DFT results

ZrW$_2$MoN$_2$ in #99, (110) face, 6.4 Å film | DFT-HSE06 (remark: doubtful: it includes the strain energy of another functional's geometry) | surface energy per unit area 2.1 J m-2
Co$_8$Al in #139, (001) face, 7.0 Å film | DFT-HSE06 (remark: doubtful: it includes the strain energy of another functional's geometry) | surface energy per unit area 1.7 J m-2
IrInO$_4$ in #109, (110) face, 4.6 Å film | MACE-MPA-0 (machine-learned potential) | surface energy per unit area 0.9 J m-2
LiO$_3$ in #44, (010) face, 9.9 Å film | DFT-r2SCAN | surface energy per unit area 0.5 J m-2
Fe$_2$AlB$_2$ in #127, (101) face, 8.8 Å film | PET-OMat-S (machine-learned potential) | surface energy per unit area 2.3 J m-2
Rh3Pt in I4/mmm, (100) surface, 3.8 Å film | BEEF-vdW (remark: doubtful: it includes the strain energy of another functional's geometry) | surface energy per unit area 2.2 J m-2
InGaBi2 in I-42d, (110) surface, 4.6 Å film | DFT (LDA) (remark: doubtful: it includes the strain energy of another functional's geometry) | surface energy per unit area 0.4 J m-2
Sr$_2$CN$_2$F$_2$ in #164, (11$\bar{2}$0) face, 6.0 Å film | DFT-HSE06 | surface energy per unit area 0.6 J m-2
Mg3La4Ge in P4/mmm, (110) surface, 11.1 Å film | PET-MAD-S 1.6 (machine-learned potential) | surface energy per unit area 0.8 J m-2
IrCu3 in P4/nmm, (100) surface, 8.0 Å film | SG4 (remark: doubtful: it includes the strain energy of another functional's geometry) | surface energy per unit area 2.3 J m-2
Ag$_3$CuIn in #62, (100) face, 13.9 Å film | DFT (LDA) (remark: doubtful: it includes the strain energy of another functional's geometry) | surface energy per unit area 1.3 J m-2
La2Rh in R-3m, (11-20) surface, 6.4 Å film | DFT-HSE06 (remark: doubtful: it includes the strain energy of another functional's geometry) | surface energy per unit area 0.9 J m-2